Simulation summary

cubic PdRuAs in No. 216, (110) facet, film 8.1 angstroms in thickness by LDA => mean density of states in a window of roughly ±0.2 eV centred on E<sub>F</sub> 0.643 states/eV per atom
AuZnGe in F-43m, (110) surface, 6.4 Å film by optB88-vdW => mean density of states in a window of roughly ±0.2 eV centred on E<sub>F</sub> 0.324 states/eV per atom
tetragonal NaCsSb in No. 139, (100) facet, film 5.5 angstroms in thickness by PBEsol => mean density of states in a window of roughly ±0.2 eV centred on E<sub>F</sub> 0.633 states/eV per atom
B1 ThC by r²SCAN+SOC => mean density of states in a window of roughly ±0.2 eV centred on E<sub>F</sub> 0.496 states/eV per atom, average electron speed at the Fermi level 3.413 10⁵ m/s
Nb6NiCu in I4/mmm by r²SCAN+rVV10 => mean density of states in a window of roughly ±0.2 eV centred on E<sub>F</sub> 0.990 states/eV per atom
Fe7Si in I4/mmm, (100) surface, 3.9 Å film by r²SCAN => mean density of states in a window of roughly ±0.2 eV centred on E<sub>F</sub> 0.754 states/eV per atom, DOS spin polarization near E<sub>F</sub> -38.70 %, max. atomic spin moment m<sub>s</sub> 2.828 Bohr magnetons
monoclinic Pd<sub>3</sub>AsSe in No. 12, (001) facet, film 19.2 angstroms in thickness by HSE06 => mean density of states in a window of roughly ±0.2 eV centred on E<sub>F</sub> 0.464 states/eV per atom
Y5Ir4In in P4/mmm by rev-vdW-DF2 (remark: doubtful) => mean density of states in a window of roughly ±0.2 eV centred on E<sub>F</sub> 0.468 states/eV per atom
orthorhombic SnAu in No. 62, (100) facet, film 17.3 angstroms in thickness by PBEsol => mean density of states in a window of roughly ±0.2 eV centred on E<sub>F</sub> 0.436 states/eV per atom
trigonal PtSrBa in No. 156, (11-20) facet, film 11.0 angstroms in thickness by HSE03 => mean density of states in a window of roughly ±0.2 eV centred on E<sub>F</sub> 0.393 states/eV per atom
Cu<sub>5</sub>AgPt<sub>4</sub>, (101) slab, ~8 Å slab cut parallel to {501} of the tetragonal parent structure, with Ru occupying the outermost Cu sites by HSE06 => mean density of states in a window of roughly ±0.2 eV centred on E<sub>F</sub> 0.394 states/eV per atom, DOS spin polarization near E<sub>F</sub> -3.27 %, max. atomic spin moment m<sub>s</sub> 1.956 Bohr magnetons
tetragonal PdSr<sub>3</sub>Ba in No. 107, (100) facet, film 6.0 angstroms in thickness by r²SCAN+SOC => mean density of states in a window of roughly ±0.2 eV centred on E<sub>F</sub> 0.732 states/eV per atom
Zr4Al in I4/m, (001) surface, 8.5 Å film by r²SCAN => mean density of states in a window of roughly ±0.2 eV centred on E<sub>F</sub> 1.158 states/eV per atom
tetragonal USiS in No. 129 by HSE06 => mean density of states in a window of roughly ±0.2 eV centred on E<sub>F</sub> 0.265 states/eV per atom, DOS spin polarization near E<sub>F</sub> 21.00 %, max. atomic spin moment m<sub>s</sub> 2.033 Bohr magnetons
orthorhombic Al<sub>4</sub>YMg in No. 71, (100) facet, film 4.5 angstroms in thickness by PBEsol => mean density of states in a window of roughly ±0.2 eV centred on E<sub>F</sub> 0.554 states/eV per atom
tetragonal VNbTi in No. 129 by r²SCAN+rVV10 => mean density of states in a window of roughly ±0.2 eV centred on E<sub>F</sub> 1.433 states/eV per atom